Computed values

formula; space group; theory; bulk modulus B [GPa]
CdZn2Te3; Cmc21; PBEsol; 47
Sn₂SO₃; R3̄m; r2SCAN; 85
Ru₄RhAl₅; P4/mmm; PBEsol; 218
Co₈NiPt₂; Cm; EAM (force field); 188
Ge₆SSeTe₄; P3m1; LDA; 48
Co₂PtPd; P4/nmm; SevenNet-l3i5 (machine-learned potential); 155
Ni₈Cu₃; C2/m; PET-OMat-S (machine-learned potential); 190
Zr₂NiGe₂; C2/m; PET-OMat-S (machine-learned potential); 138
ZrPd₅In₄; P4/mmm; PET-OMat-S (machine-learned potential); 100
SrCaGa₄; F4̄3m; HSE06; 48
Y₂SiGeO₇; P4₃; SevenNet-0+D3(BJ) (machine-learned potential); 141
MgY₂Se₃; I4/mmm; PET-OMat-S (machine-learned potential); 68
Ta2Co2Al; P4/mbm; SevenNet-0 (machine-learned potential); 206
Hf4NiSi; P4/mcc; PBEsol; 144
Fe₇Co₅PdNi; P4mm; MACE-MPA-0 (machine-learned potential); 188
AgAlSnSe4; Imma; SevenNet-0 (machine-learned potential); 56
HfVO₄; Pmc2₁; PET-OMat-S (machine-learned potential); 78
TiPd₈; I4/mmm; MACE-MPA-0 (machine-learned potential); 163
PdNi3; P4/mmm; MEAM (force field); 187
Sc₂Ti₂Ge₂N; I4/mmm; PET-MAD-S 1.6 (machine-learned potential); 112
NbMoCr₃C₂; Cm; PET-OMat-S (machine-learned potential); 283
RhCo₃; R3̄m; MACE-MPA-0 (machine-learned potential); 207
Cs₄Mg₂Cd₂Sb₃As; Fmm2; r2SCAN; 19
La₂AsTe; R3̄m; PET-OMAD-S (machine-learned potential); 64